Calculated properties

We ran DFT-r2SCAN on ZnAuAgSr in R3m, No. 160 and found that its gold electric field gradient (V_zz) is 23.8 ×10²¹ V/m², its η of the EFG at Au is 0.00, its magnitude of the Au quadrupole coupling constant is 315 MHz and its Au NQR frequency ν_NQR (highest line) is 157 MHz. When Pt9Mn2Ti in P4/mmm, No. 123 is calculated with r2SCAN + SOC, the Ti orbital moment for magnetization along the c axis is 0.003 Bohr magnetons, the Mn orbital moment for magnetization along the c axis is 0.022 Bohr magnetons, the orbital moment of Ti for a-axis magnetisation is 0.005 Bohr magnetons and the orbital moment of Mn for a-axis magnetisation is 0.024 Bohr magnetons. When the 193Ir nuclear gamma resonance (NGR) spectrum of ZnIrMg2Ba in P4/mmm, No. 123 is calculated with DFT-r2SCAN, the QS(Ir) is -1.89 mm/s, the iridium electric field gradient (V_zz) is -12.2 ×10²¹ V/m² and the η of the EFG at Ir is 0.00. We ran DFT-r2SCAN on Cu2ZnSiSe2S2 in C2 and found that its square root of the per-axis mean-square displacement (MSD) of Cu at 298 K is 0.122 angstrom, its square root of the per-axis mean-square displacement (MSD) of Zn at 298 K is 0.108 angstrom, its square root of the per-axis mean-square displacement (MSD) of Si at 298 K is 0.083 angstrom, its square root of the per-axis mean-square displacement (MSD) of Se at 298 K is 0.090 angstrom and its square root of the per-axis mean-square displacement (MSD) of S at 298 K is 0.090 angstrom. When Sc6AtO12 in R-3, No. 148 is calculated with DFT-r2SCAN, the formation energy per atom is -3.09 eV atom⁻¹. We ran DFT-r2SCAN on Cr3Si4 in I4/mmm, No. 139 and found that its lowest bulk plasmon energy is 21.87 eV and its width of the photon-energy range with hyperbolic dispersion is 0.00 eV. When GaZr2C in R-3m, No. 166 is calculated with DFT-r2SCAN, the lowest bulk plasmon energy is 16.18 eV and the width of the photon-energy range with hyperbolic dispersion is 0.00 eV. We ran DFT-r2SCAN on calcium zirconium phosphate (CaZr4(PO4)6) in R-3, No. 148 (temperature: 300 K) and found that its phonon frequency at 50% of cumulative κ_lat (grain size 100 nm) is 73 cm⁻¹ and its phonon frequency at 90% of cumulative κ_lat (grain size 100 nm) is 251 cm⁻¹.